Computed values

compound & system & functional & remark & result \\
\hline
gaseous Ca(O2CH) & name: (formato)calcium & binary-encounter-Bethe (BEB) theory on G0W0 levels//ωB97X-D3(BJ) & not checked against measurements & total electron ionization cross section at 8 eV 1.31 Å²; total electron ionization cross section at 10 eV 2.19 Å²; total electron ionization cross section at 12 eV 2.87 Å²; total electron ionization cross section at 15 eV 3.97 Å²; total electron ionization cross section at 20 eV 5.55 Å²; total electron ionization cross section at 30 eV 7.53 Å² \\
gaseous RuH(iPr-amd)(CO)2 & name: dicarbonyl(N,N'-diisopropylacetamidinato)hydridoruthenium & binary-encounter-Bethe (BEB) theory on G0W0 levels//ωB97X-D3(BJ) & not checked against measurements & total electron ionization cross section at 8 eV 0.0954 Å²; total electron ionization cross section at 10 eV 0.805 Å²; total electron ionization cross section at 12 eV 2.20 Å²; total electron ionization cross section at 15 eV 5.90 Å²; total electron ionization cross section at 20 eV 14.5 Å²; total electron ionization cross section at 30 eV 27.1 Å² \\
gaseous IrCp(NCMe) & name: (acetonitrile)(cyclopentadienyl)iridium & binary-encounter-Bethe (BEB) theory on Hartree-Fock orbitals with an ωB97M-V threshold & not checked against measurements & total electron ionization cross section at 8 eV 0.0541 Å²; total electron ionization cross section at 10 eV 0.521 Å²; total electron ionization cross section at 12 eV 1.67 Å²; total electron ionization cross section at 15 eV 3.85 Å²; total electron ionization cross section at 20 eV 8.37 Å²; total electron ionization cross section at 30 eV 15.2 Å² \\
gaseous RuCpEt & name: (cyclopentadienyl)(ethyl)ruthenium & binary-encounter-Bethe (BEB) theory on G0W0 levels//ωB97X-D3(BJ) & not checked against measurements & total electron ionization cross section at 8 eV 0.499 Å²; total electron ionization cross section at 10 eV 1.96 Å²; total electron ionization cross section at 12 eV 3.79 Å²; total electron ionization cross section at 15 eV 6.97 Å²; total electron ionization cross section at 20 eV 12.6 Å²; total electron ionization cross section at 30 eV 20.2 Å² \\
gaseous MnCp2 & name: bis(cyclopentadienyl)manganese & binary-encounter-Bethe (BEB) theory on Hartree-Fock orbitals with an ωB97M-V threshold & not checked against measurements; its ionization threshold is unsure; a ground state's spin is unsure & total electron ionization cross section at 8 eV 0.101 Å²; total electron ionization cross section at 10 eV 0.764 Å²; total electron ionization cross section at 12 eV 2.14 Å²; total electron ionization cross section at 15 eV 4.29 Å²; total electron ionization cross section at 20 eV 9.14 Å² \\
gaseous CoCp(OH2) & name: aqua(cyclopentadienyl)cobalt & binary-encounter-Bethe (BEB) theory on G0W0 levels//ωB97X-D3(BJ) & not checked against measurements & total electron ionization cross section at 8 eV 0.529 Å²; total electron ionization cross section at 10 eV 1.66 Å²; total electron ionization cross section at 12 eV 2.77 Å²; total electron ionization cross section at 15 eV 5.03 Å²; total electron ionization cross section at 20 eV 8.88 Å²; total electron ionization cross section at 30 eV 14.6 Å² \\
gaseous MgS & name: magnesium monosulfide & binary-encounter-Bethe (BEB) theory on G0W0 levels//ωB97X-D3(BJ) & not checked against measurements & total electron ionization cross section at 8 eV 0.149 Å²; total electron ionization cross section at 10 eV 1.80 Å²; total electron ionization cross section at 12 eV 3.58 Å²; total electron ionization cross section at 15 eV 5.63 Å²; total electron ionization cross section at 20 eV 7.80 Å²; total electron ionization cross section at 30 eV 9.81 Å² \\
gaseous Mo(iPrCp)2H & name: hydridobis(isopropylcyclopentadienyl)molybdenum & binary-encounter-Bethe (BEB) theory on G0W0 levels//ωB97X-D3(BJ) & not checked against measurements & total electron ionization cross section at 8 eV 0.899 Å²; total electron ionization cross section at 10 eV 2.63 Å²; total electron ionization cross section at 12 eV 5.13 Å²; total electron ionization cross section at 15 eV 11.0 Å²; total electron ionization cross section at 20 eV 22.0 Å²; total electron ionization cross section at 30 eV 37.1 Å² \\